Simulation summary

| crystal | symmetry | case | method | remark | result |
|---|---|---|---|---|---|
| ordered W0.5Mo0.5N(11-20) surface | P3m1 | d_slab = 8.7 Å | DFT-LDA | - | density of states within about 0.2 eV of the Fermi energy 0.551 states/eV per atom |
| TaMnIrAl | F-43m | - | GGA-PBE | doubtful | density of states within about 0.2 eV of the Fermi energy 0.034 states/eV per atom |
| Pt2Mo-type VNi2 | Immm | (001) surface, 7.4 Å film | GGA-PBEsol | - | density of states within about 0.2 eV of the Fermi energy 1.368 states/eV per atom |
| LiZn(110) surface | Pm-3m | d_slab = 4.3 Å | GGA-PBE | - | density of states within about 0.2 eV of the Fermi energy 0.564 states/eV per atom |
| Mo3ReS8 | Pm | atomically thin sheet, 1-layer slab | GGA-PBE | - | density of states within about 0.2 eV of the Fermi energy 0.421 states/eV per atom |
| TiPtSi2 | Pmn21 | - | GGA-PBEsol | - | density of states within about 0.2 eV of the Fermi energy 0.437 states/eV per atom |
| AgNiSn2(10-10) surface | P-3m1 | d_slab = 7.2 Å | GGA-PBE | doubtful: the k-mesh, or the interpolation on it, may be too coarse | density of states within about 0.2 eV of the Fermi energy 0.660 states/eV per atom |
| SnCuO2 | P4mm | atomically thin sheet, 1-layer slab | DFT-LDA | doubtful | density of states within about 0.2 eV of the Fermi energy 0.227 states/eV per atom |
| Cu | - | film, in (110) orientation,, thickness: approx. 11 Å | GGA-PBEsol | - | density of states within about 0.2 eV of the Fermi energy 0.288 states/eV per atom |
| Ag(001) surface | Fm-3m | d_slab = 16.2 Å | GGA-PBEsol | - | density of states within about 0.2 eV of the Fermi energy 0.262 states/eV per atom |
| Mn3Si | Fm-3m | (110) surface, 8.0 Å film | GGA-PBE | - | density of states within about 0.2 eV of the Fermi energy 0.956 states/eV per atom; spin polarization around the Fermi energy 12.98 %; highest spin magnetic moment among all atomic sites 2.096 μ_B |
| CuO(101) surface | P42/mmc | d_slab = 5.1 Å | RPBE | - | density of states within about 0.2 eV of the Fermi energy 0.700 states/eV per atom |
| PdNiSi2 | Pmc21 | - | GGA-PBEsol | - | density of states within about 0.2 eV of the Fermi energy 0.278 states/eV per atom |
| Fe2CoPd(110) surface | P4/mmm | d_slab = 7.8 Å | r²SCAN | - | density of states within about 0.2 eV of the Fermi energy 0.633 states/eV per atom; spin polarization around the Fermi energy -57.18 %; highest spin magnetic moment among all atomic sites 3.192 μ_B |
| Ag2NiSn(100) surface | P4/nmm | d_slab = 6.3 Å | GGA-PBEsol | - | density of states within about 0.2 eV of the Fermi energy 0.623 states/eV per atom |
| 3R-NbS2 | R3m | atomically thin sheet, 1-layer slab | optB88-vdW | - | density of states within about 0.2 eV of the Fermi energy 0.882 states/eV per atom |